Computed values

When an α-In2Se3-type monolayer of Al2O3 (in a form with sixfold metals and the middle anion off-centre, on its own relaxed lattice) is calculated with r2SCAN+rVV10 (remark: not checked against measurements), the energy relative to the polar form is -59.35 meV per 5-atom cell.
When a single quintuple layer of AlGaTe3 in the α-In2Se3 type with Te-Al-Te-Ga-Te atomic sheets from the bottom (the polar form is the one with its fourfold metal below, in the reversed form with its fourfold metal above, on the polar form's lattice) is calculated with r2SCAN+rVV10 (remark: not checked against measurements; the gap closes away from the polar form, so it's sensitive to the k-mesh; the polar form is unstable), the energy relative to the polar form is -359.60 meV per 5-atom cell.
We ran DFT-PBEsol on an α-In2Se3-type monolayer of Al2Se2Te (Se-Al-Se-Al-Te from the bottom) (the polar form is the one with its fourfold metal below, in a form with sixfold metals and the middle anion centred (AbCaB), on its own relaxed lattice) (remark: not checked against measurements; the gap closes away from the polar form, so it's sensitive to the k-mesh) and found that its energy relative to the polar form is 148.79 meV per 5-atom cell.
We ran DFT-r2SCAN on an AlGaS2Se monolayer of the α-In2Se3 structure type, stacked S-Al-Se-Ga-S upward from the bottom (the polar form is the one with its fourfold metal below, in a form with sixfold metals and the middle anion off-centre, on its own relaxed lattice) (remark: not checked against measurements) and found that its energy relative to the polar form is -66.96 meV per 5-atom cell.
We ran HSE06 on r2SCAN+rVV10 geometries on an AlGaSeTe2 monolayer of the α-In2Se3 structure type, stacked Te-Al-Se-Ga-Te upward from the bottom (the polar form is the one with its fourfold metal below, in a form with sixfold metals and the middle anion centred (AbCaB), on the polar form's lattice) (remark: not checked against measurements; the polar form is unstable) and found that its energy relative to the polar form is 584.30 meV per 5-atom cell.
We ran r2SCAN+rVV10 on single-layer In2Te3 with an α-In2Se3-type structure (in a form with sixfold metals and the middle anion centred (AbCaB), on its own relaxed lattice) (remark: not checked against measurements) and found that its energy relative to the polar form is 145.72 meV per 5-atom cell.
We ran HSE06 on r2SCAN+rVV10 geometries on Ga2Se2Te quintuple layer of α-In2Se3 type (Te-Ga-Se-Ga-Se from the top) (the polar form is the one with its fourfold metal below, in a form with sixfold metals and the middle anion centred (AbCaB), on the polar form's lattice) (remark: not checked against measurements) and found that its energy relative to the polar form is 618.23 meV per 5-atom cell.
We ran DFT-r2SCAN on a single quintuple layer of GaInSe3 in the α-In2Se3 type with Se-Ga-Se-In-Se atomic sheets from the bottom (the polar form is the one with its fourfold metal below, in a form with sixfold metals and the middle anion centred (AbCaB), on its own relaxed lattice) (remark: not checked against measurements) and found that its energy relative to the polar form is 529.13 meV per 5-atom cell.
When an α-In2Se3-type monolayer of In2Se3 (at -4% biaxial strain, in a form with sixfold metals and the middle anion off-centre, on the polar form's lattice) is calculated with r2SCAN+rVV10 (remark: not checked against measurements), the energy relative to the polar form is -91.78 meV per 5-atom cell.
When a single quintuple layer of AlInTe3 in the α-In2Se3 type with Te-Al-Te-In-Te atomic sheets from the bottom (the polar form is the one with its fourfold metal below, in a form that is polar, but stacked as AbBaC, on the polar form's lattice) is calculated with r2SCAN+rVV10 (remark: not checked against measurements), the energy relative to the polar form is -0.99 meV per 5-atom cell.
When single-layer Ga2S3 with an α-In2Se3-type structure (at -1% biaxial strain, in a form with sixfold metals and the middle anion off-centre, on the polar form's lattice) is calculated with DFT (LDA) (remark: not checked against measurements), the energy relative to the polar form is 112.32 meV per 5-atom cell.
When In2S2Se quintuple layer of α-In2Se3 type (Se-In-S-In-S from the top) (the polar form is the one with its fourfold metal below, in a form that is polar, but stacked as AbBaC, on the polar form's lattice) is calculated with DFT-r2SCAN (remark: not checked against measurements), the energy relative to the polar form is 4.89 meV per 5-atom cell.
We ran DFT-r2SCAN on an α-In2Se3-type monolayer of In2SeTe2 (Te-In-Se-In-Te from the bottom) (in a form with both metals fourfold, on its own relaxed lattice) (remark: not checked against measurements) and found that its energy relative to the polar form is 88.38 meV per 5-atom cell.
We ran DFT-r2SCAN on Al2S2Se quintuple layer of α-In2Se3 type (Se-Al-S-Al-S from the top) (the polar form is the one with its fourfold metal below, in a form with sixfold metals and the middle anion centred (AbCaB), on the polar form's lattice) (remark: not checked against measurements) and found that its energy relative to the polar form is 422.68 meV per 5-atom cell.
When an AlGaSe2Te monolayer of the α-In2Se3 structure type, stacked Se-Al-Te-Ga-Se upward from the bottom (the polar form is the one with its fourfold metal below, in a form with sixfold metals and the middle anion centred (AbCaB), on the polar form's lattice) is calculated with DFT-PBEsol (remark: not checked against measurements; rough, as the gap is nearly or fully closed; the gap closes away from the polar form, so it's sensitive to the k-mesh; the polar form is unstable), the energy relative to the polar form is -219.53 meV per 5-atom cell.
When an α-In2Se3-type monolayer of AlGaSSe2 (Se-Al-S-Ga-Se from the bottom) (the polar form is the one with its fourfold metal below, in a form that is polar, but stacked as AbBaC, on the polar form's lattice) is calculated with DFT-r2SCAN (remark: not checked against measurements; the polar form is unstable), the energy relative to the polar form is 1.67 meV per 5-atom cell.